Computed values

WC gives CsNa2Au3Sb2 in R-3m an energy of formation of -0.40 eV/atom.
PBEsol predicts that CoPtNi2Al4 in P4mm has an energy of formation of -0.73 eV/atom.
r2SCAN predicts that YCuO3 in Pm-3m has an energy of formation of -2.11 eV/atom.
PBEsol predicts that B2 CuZr has an energy of formation of -0.12 eV/atom.
HSE06 predicts that CaRuCuSi2 in F222 (F222-type ordering) (remark: doubtful: it includes the strain energy of another functional's geometry) has an energy of formation of -0.57 eV/atom.
r²SCAN+D3(BJ) gives Ti3Se5Te in R3 an energy of formation of -1.22 eV/atom.
SCAN gives Hf2NbB6 in P6/mmm an energy of formation of -0.93 eV/atom.
PBEsol predicts that WV3O8 in Cmmm has an energy of formation of -2.38 eV/atom.